First-principles data

At the hybrid DFT (HSE06) level, Sb on Zn's site in wurtzite ZnO (space group P63mc) (in its lowest form at each charge) (remark: not checked against measurements) shows a relaxation volume (charge state +1, electron reservoir at the VBM) of 11.6 Å3, a relaxation volume ΔV<sub>rel</sub> of the +1 charge state, Fermi energy at the conduction band edge of 14.2 Å3, a rate of change of the formation energy with equibiaxial tensile strain in (001), charge +1, Fermi level at the top of the valence band of -101 meV/%, a dE_f/dε for uniaxial stress ∥ [100] (ε > 0 in tension, q = +1, E<sub>F</sub> = E<sub>VBM</sub>, min. over orientations) of -58 meV/% and a formation energy change per unit tensile strain under [100] uniaxial stress, highest value over orientations, q = +1, E<sub>F</sub> at the valence band maximum of -13 meV/%.
According to DFT (r2SCAN), a Mo self-interstitial (Mo<sub>i</sub>) in Mo<sub>5</sub>Si<sub>3</sub> (space group I4/mcm) (after kicking one silicon atom out of its site) has a relaxation volume V<sub>rel</sub> calculated with a supercell of 192 lattice sites of 22.5 Å3 and a minimum interatomic distance between the defect atom and Si of 2.48 Å.
At the DFT-PBEsol level, H at an interstitial site (H<sub>i</sub>) in fluorite-type CoSi<sub>2</sub> (space group Fm-3m) (at the energy minimum of the migration path) (remark: not checked against measurements) shows a trace of the relaxation volume tensor of 2.4 Å3.
At the RPBE level, a Mo-for-Cu substitution (Mo<sub>Cu</sub>) in theta-Al<sub>2</sub>Cu (space group I4/mcm) (remark: not checked against measurements) shows a trace of the relaxation volume tensor of 8.7 Å3, a dE_f/dε for biaxial strain in the (001) plane, tension positive of -82 meV/% and a strain derivative of the defect formation energy under uniaxial tension along [100] of -26 meV/%.
According to DFT-PBEsol, Zr at an interstitial site (Zr<sub>i</sub>) in Ge (at the energy minimum of the migration path) (remark: the same calculation in r2SCAN missed its lab check) has a relaxation volume (charge state +2, electron reservoir at the VBM) of 26.1 Å3 and a relaxation volume ΔV<sub>rel</sub> of the +2 charge state, Fermi energy at the conduction band edge of 40.2 Å3.
At the DFT (r2SCAN) level, C on O's site next to C on O's site in bixbyite In2O3 (space group Ia-3) (in its lowest form at each charge) (remark: not checked against measurements) shows a relaxation volume (charge state +2, electron reservoir at the VBM) of 10.4 Å3, a relaxation volume ΔV<sub>rel</sub> of the +2 charge state, Fermi energy at the conduction band edge of 21.2 Å3, a biaxial strain coefficient of the defect formation energy ((001) plane, tensile positive), lowest value over all orientations, charge state +2, Fermi energy at the valence-band edge of -193 meV/%, a (dE_f/dε_∥)_max over orientations, (001) biaxial strain, tension positive, q = +2, E<sub>F</sub> = E<sub>VBM</sub> of 1 meV/%, a dE_f/dε for uniaxial stress ∥ [110] (ε > 0 in tension, q = +2, E<sub>F</sub> = E<sub>VBM</sub>, min. over orientations) of -66 meV/% and a formation energy change per unit tensile strain under [110] uniaxial stress, highest value over orientations, q = +2, E<sub>F</sub> at the valence band maximum of 31 meV/%.
According to HSEsol, the H–vacancy complex (H<sub>i</sub>–V<sub>Al</sub>) in corundum (Al<sub>2</sub>O<sub>3</sub>) (minimum-energy configuration at every charge state) (remark: not checked against measurements) has a relaxation volume (charge state -1, electron reservoir at the VBM) of 3.3 Å3 and a relaxation volume ΔV<sub>rel</sub> of the -1 charge state, Fermi energy at the conduction band edge of -4.7 Å3.
At the DFT (r2SCAN) level, O at an interstitial site (O<sub>i</sub>) in Al<sub>5</sub>Mo (space group R-3c) shows a relaxation volume V<sub>rel</sub> calculated with a supercell of 192 lattice sites of 6.5 Å3 and a minimum interatomic distance between the defect atom and Al of 1.86 Å.
According to hybrid DFT (HSE06), W on In's site next to a vacancy of In in InGaZnO4 (space group P2/m) (with its cations ordered, in its lowest form at each charge) (remark: not checked against measurements) has a relaxation volume (charge state -1, electron reservoir at the VBM) of -2.3 Å3 and a relaxation volume ΔV<sub>rel</sub> of the -1 charge state, Fermi energy at the conduction band edge of -6.0 Å3.
At the DD-r2SCAN level, a Fe-for-Ga substitution (Fe<sub>Ga</sub>) in beta-Ga<sub>2</sub>O<sub>3</sub> (minimum-energy configuration at every charge state) (remark: the spin is unsure; not checked against measurements) shows a relaxation volume (charge state +1, electron reservoir at the VBM) of -0.8 Å3 and a relaxation volume ΔV<sub>rel</sub> of the +1 charge state, Fermi energy at the conduction band edge of 6.4 Å3.
At the DFT (r2SCAN) level, diffusion of interstitial O in NTa (space group P-62m) (via kick-out of N by O, at the rate-limiting saddle point for 3D diffusion, O coordinated by 4 Ta and 2 N, host N off-lattice) (remark: rough, from a coarse k-mesh) shows a trace of the relaxation volume tensor of 10.4 Å3.
At the DFT (r2SCAN) level, the vacancy–B complex (V<sub>Si</sub>–B<sub>Si</sub>) in 4H-CSi (at the energy minimum of the migration path) (remark: a rival form or path lies close; the pair may not be bound; not checked against measurements) shows a relaxation volume (charge state -2, electron reservoir at the VBM) of -3.4 Å3 and a relaxation volume ΔV<sub>rel</sub> of the -2 charge state, Fermi energy at the conduction band edge of -4.1 Å3.